First-principles data

Th3Be2Si3H [P-62m], compare: mixture | BEEF-vdW against the same mixture | reaction energy for formation from competing phases with the BEEF-vdW functional: 65 meV atom⁻¹
Mg2Pt4Si [I4/mmm], compare: mixture | BEEF-vdW against the same mixture | reaction energy for formation from competing phases with the BEEF-vdW functional: 43 meV atom⁻¹
Ca3Mg5Pd2 [P4/mbm], compare: mixture | BEEF-vdW against the same mixture | reaction energy for formation from competing phases with the BEEF-vdW functional: 33 meV atom⁻¹
K6HCl3 [P3m1], compare: mixture | BEEF-vdW against the same mixture | reaction energy for formation from competing phases with the BEEF-vdW functional: 35 meV atom⁻¹
TiVSi4 [F222], compare: mixture | BEEF-vdW against the same mixture | reaction energy for formation from competing phases with the BEEF-vdW functional: 17 meV atom⁻¹
CaTe3 [P4/mmm], compare: mixture | BEEF-vdW against the same mixture | reaction energy for formation from competing phases with the BEEF-vdW functional: 67 meV atom⁻¹
full-Heusler YPd2Sb, compare: mixture | BEEF-vdW against the same mixture | reaction energy for formation from competing phases with the BEEF-vdW functional: 47 meV atom⁻¹
LiCuSbO4 [P2/m], compare: mixture | BEEF-vdW against the same mixture | reaction energy for formation from competing phases with the BEEF-vdW functional: 65 meV atom⁻¹
RhCd [Pm-3m], compare: mixture | BEEF-vdW against the same mixture | reaction energy for formation from competing phases with the BEEF-vdW functional: 29 meV atom⁻¹
NiAs-type IrSb, compare: mixture | BEEF-vdW against the same mixture | reaction energy for formation from competing phases with the BEEF-vdW functional: 92 meV atom⁻¹
PtBeZn [Cmcm], compare: mixture | BEEF-vdW against the same mixture | reaction energy for formation from competing phases with the BEEF-vdW functional: 44 meV atom⁻¹
Li2MgAl [F-43m], compare: mixture | BEEF-vdW against the same mixture | reaction energy for formation from competing phases with the BEEF-vdW functional: 27 meV atom⁻¹